First-principles data

Mn5Co4B2 (space group I41/amd, no. 141); r²SCAN; E_f -0.24 eV atom⁻¹
Th2Zr2Ir (space group I4/mmm, no. 139); r²SCAN; E_f -0.24 eV atom⁻¹
CuBC4N4 (space group P-43m, no. 215); r²SCAN; E_f 0.21 eV atom⁻¹
WC-type TaC; r²SCAN; E_f -0.26 eV atom⁻¹ [lab value: TaC (phase not stated): formation enthalpy -144.1 kJ/mol (single crystal, 298.15 K, extrapolated to x = 1 from TaC_x data, oxygen bomb calorimetry)]
La5P4Br (space group I4/m); r2SCAN+rVV10; E_f -1.86 eV atom⁻¹
Th6In2O (space group Fm-3m, no. 225); r²SCAN; E_f -0.69 eV atom⁻¹
Mg2GeO4 (space group Fd-3m, no. 227); r²SCAN; E_f -2.57 eV atom⁻¹
LaY2BiTa2O12 (space group C2/c, no. 15); r²SCAN; E_f -3.07 eV atom⁻¹
Ta3GeC2 (space group P63/mmc); r²SCAN; E_f -0.55 eV atom⁻¹
Hf2OsZn (space group P4/mmm); r²SCAN; E_f -0.50 eV atom⁻¹
Mn2VAl (space group Fm-3m); r²SCAN; E_f -0.36 eV atom⁻¹
YB2C4 (space group P3121, no. 152); r²SCAN; E_f -0.31 eV atom⁻¹